DFT results

Task: estimate the ωB97M-V//PBE0-D3(BJ) result for the gas-phase reaction Al(C2H5)2(hfac) → AlH(C2H5)(hfac) + C2H4 (hfac: hexafluoroacetylacetonate) (remark: not checked against measurements).
Answer: molar reaction enthalpy at 298 K 126.1 kJ mol⁻¹

Q: What does r²SCAN+rVV10 give for HfO2:Y,Ta (6.25 and 6.25 cat%, respectively) in the monoclinic P21/c phase (lattice-matched to the polar phase's (001) plane under +2% biaxial strain, own minimum-energy orientation, cation disorder from a single Hf28Y2Ta2O64 SQS) (remark: not checked against measurements)?
A: The calculated bandgap (counting any defect levels) is 4.08 eV.

Task: estimate the LAK on r²SCAN geometries result for the nearest metal to an H on metal at an O vacancy holding two H (charge 0) in low-density amorphous structure of InGaZnO4 at 5.53 grams per cubic centimetre (remark: such values missed their lab check, which had only other elements; a learned potential made the glass; some sites aren't minima in HSE06).
Answer: absolute value of C_Q(¹¹⁵In), averaged over 6 In-occupied sites 382 MHz, min. absolute ¹¹⁵In QCC (C_Q, 6 In sites) 107 MHz, largest absolute ¹¹⁵In quadrupole coupling constant C_Q among 6 sites where the atom is In 603 MHz and 1σ variation over 6 In sites in the unsigned ¹¹⁵In NMR quadrupolar coupling C_Q 202 MHz

Q: What does ωB97M(2)//PBE0-D3(BJ) give for the gas-phase reaction InI3 → InI2 + I (remark: not checked against measurements)?
A: The DH_298 (bond dissociation enthalpy) is 253.2 kJ mol⁻¹.